Simulation summary

Q: What does CCSD(T)//ωB97X-D3(BJ) give for gaseous TiF(NH3) (name: amminefluorotitanium) (remark: not checked against measurements; a ground state's spin is unsure)?
A: The vertical ionisation energy (VIE) is 5.82 eV and the adiabatic IE is 5.70 eV.

Q: What does CCSD(T)//ωB97X-D3(BJ) give for gaseous Co(O2CH) (name: (formato)cobalt) (remark: not checked against measurements)?
A: The vertical ionisation energy (VIE) is 7.81 eV, the adiabatic IE is 7.55 eV, the vertical electron affinity EA_v is 1.10 eV and the AEA (anion rearranges) is 1.32 eV.

Task: estimate the PBE0-D3(BJ)//ωB97X-D3(BJ) result for gaseous MgI2 (name: magnesium diiodide).
Answer: vertical ionisation energy (VIE) 9.28 eV

Task: estimate the B2GP-PLYP-D3(BJ)//ωB97X-D3(BJ) result for gaseous Ta(NtBu)(NEtMe)3 (name: (tert-butylimido)tris(ethylmethylamido)tantalum (TBTEMT)) (remark: not checked against measurements).
Answer: vertical ionisation energy (VIE) 7.35 eV and adiabatic IE 6.88 eV

Task: estimate the B2GP-PLYP-D3(BJ)//ωB97X-D3(BJ) result for gaseous Ru(PhEt) (name: (ethylbenzene)ruthenium) (remark: not checked against measurements).
Answer: vertical ionisation energy (VIE) 6.23 eV, adiabatic IE 6.16 eV, vertical electron affinity EA_v 0.44 eV, EA_ad 0.49 eV and VDE (anion) 0.45 eV

Task: estimate the B2GP-PLYP-D3(BJ)//ωB97X-D3(BJ) result for gaseous InCl3(CO) (name: carbonyltrichloroindium) (remark: not checked against measurements).
Answer: vertical ionisation energy (VIE) 11.53 eV, adiabatic IE 10.58 eV and vertical electron affinity EA_v 0.57 eV

Q: What does B2GP-PLYP-D3(BJ)//ωB97X-D3(BJ) give for gaseous CuCl(py) (name: chloro(pyridine)copper) (remark: not checked against measurements; the double hybrid and the other functionals disagree)?
A: The vertical ionisation energy (VIE) is 9.42 eV.

Task: estimate the ωB97M-V//ωB97X-D3(BJ) result for gaseous CuCp(NMe3) (name: (cyclopentadienyl)(trimethylamine)copper) (remark: not checked against measurements; the double hybrid and the other functionals disagree).
Answer: vertical ionisation energy (VIE) 6.74 eV

Task: estimate the r2SCAN-D4//ωB97X-D3(BJ) result for gaseous Zn(allyl) (name: (allyl)zinc) (remark: not checked against measurements).
Answer: vertical ionisation energy (VIE) 7.12 eV, adiabatic IE 7.04 eV, vertical electron affinity EA_v 0.97 eV, EA_ad 1.12 eV and VDE (anion) 1.16 eV

Q: What does ωB97M-V//ωB97X-D3(BJ) give for gaseous Cu(nacnac)(PH3) (name: (N,N'-dimethyl-2,4-pentanediiminato)(phosphine)copper) (remark: not checked against measurements)?
A: The vertical ionisation energy (VIE) is 6.39 eV and the adiabatic IE is 6.25 eV.

Q: What does B2GP-PLYP-D3(BJ)//ωB97X-D3(BJ) give for gaseous AsClBr (name: bromochloroarsenic) (remark: not checked against measurements)?
A: The vertical ionisation energy (VIE) is 8.56 eV, the adiabatic IE is 8.47 eV and the vertical electron affinity EA_v is 1.54 eV.

Task: estimate the B2GP-PLYP-D3(BJ)//ωB97X-D3(BJ) result for gaseous AlMe(OH2) (name: aqua(methyl)aluminium) (remark: not checked against measurements).
Answer: vertical ionisation energy (VIE) 6.76 eV and adiabatic IE 6.44 eV

Q: What does CCSD(T)//ωB97X-D3(BJ) give for gaseous NiCl2(AsH3) (name: (arsine)dichloronickel) (remark: not checked against measurements)?
A: The vertical ionisation energy (VIE) is 9.71 eV, the vertical electron affinity EA_v is 2.47 eV, the EA_ad is 2.64 eV and the VDE (anion) is 2.91 eV.

Task: estimate the PBE0-D3(BJ)//ωB97X-D3(BJ) result for gaseous CHFClBr (name: bromochlorofluoromethane).
Answer: vertical ionisation energy (VIE) 10.88 eV and adiabatic IE 10.53 eV

Task: estimate the B2GP-PLYP-D3(BJ)//ωB97X-D3(BJ) result for gaseous B(SiMe3)Cl2 (name: dichloro(trimethylsilyl)borane) (remark: not checked against measurements).
Answer: vertical ionisation energy (VIE) 9.63 eV, adiabatic IE 8.74 eV, vertical electron affinity EA_v 0.12 eV, EA_ad 0.54 eV and VDE (anion) 1.09 eV

Q: What does r2SCAN-D4//ωB97X-D3(BJ) give for gaseous InH2(OH2) (name: aquadihydridoindium) (remark: not checked against measurements)?
A: The vertical ionisation energy (VIE) is 7.06 eV, the adiabatic IE is 5.88 eV, the vertical electron affinity EA_v is 0.43 eV, the adiabatic electron affinity (optimised anion fragmented but still loosely held together) is 1.46 eV and the anion vertical detachment energy (anion consists of loosely bound fragments) is 2.15 eV.

Q: What does CCSD(T)//ωB97X-D3(BJ) give for gaseous Zr(O)H2 (name: dihydridooxozirconium) (remark: not checked against measurements)?
A: The vertical ionisation energy (VIE) is 10.16 eV, the ionization energy (adiabatic, cation rearranged) is 7.56 eV, the vertical electron affinity EA_v is 1.25 eV, the EA_ad is 1.39 eV and the VDE (anion) is 1.42 eV.

Q: What does ωB97M-V//ωB97X-D3(BJ) give for gaseous Fe(CO)4(OH2) (name: aquatetracarbonyliron) (remark: not checked against measurements; the double hybrid and the other functionals disagree)?
A: The vertical ionisation energy (VIE) is 7.43 eV, the adiabatic IE is 6.44 eV, the vertical electron affinity EA_v is 0.45 eV and the adiabatic electron affinity (optimised anion fragmented but still loosely held together) is 1.88 eV.

Q: What does r2SCAN-D4//ωB97X-D3(BJ) give for gaseous Ru(PF3)3 (name: tris(trifluorophosphine)ruthenium) (remark: not checked against measurements; a ground state's spin is unsure)?
A: The vertical ionisation energy (VIE) is 8.35 eV, the adiabatic IE is 7.38 eV, the vertical electron affinity EA_v is 1.88 eV and the EA_ad is 2.58 eV.

Q: What does ωB97M-V//ωB97X-D3(BJ) give for gaseous BOCl (name: chlorooxoboron) (remark: not checked against measurements)?
A: The vertical ionisation energy (VIE) is 12.67 eV, the adiabatic IE is 12.32 eV, the EA_ad is 0.11 eV and the VDE (anion) is 1.76 eV.

Task: estimate the CCSD(T)//ωB97X-D3(BJ) result for gaseous Mg(O2CH) (name: (formato)magnesium) (remark: not checked against measurements).
Answer: vertical ionisation energy (VIE) 7.10 eV, adiabatic IE 6.93 eV, vertical electron affinity EA_v 0.92 eV, EA_ad 1.05 eV and VDE (anion) 1.26 eV

Task: estimate the ωB97M-V//ωB97X-D3(BJ) result for gaseous MoCl2 (name: molybdenum dichloride) (remark: not checked against measurements).
Answer: vertical ionisation energy (VIE) 8.88 eV, adiabatic IE 8.69 eV, vertical electron affinity EA_v 1.66 eV, EA_ad 2.35 eV and VDE (anion) 2.72 eV

Q: What does B2GP-PLYP-D3(BJ)//ωB97X-D3(BJ) give for gaseous SiBr(OMe)3 (name: bromotrimethoxysilane) (remark: not checked against measurements)?
A: The vertical ionisation energy (VIE) is 10.60 eV and the adiabatic IE is 9.78 eV.

Task: estimate the ωB97M-V//ωB97X-D3(BJ) result for gaseous CoCp2 (name: bis(cyclopentadienyl)cobalt) (remark: the double hybrid and the other functionals disagree; a ground state's spin is unsure).
Answer: vertical ionisation energy (VIE) 5.74 eV and adiabatic IE 5.57 eV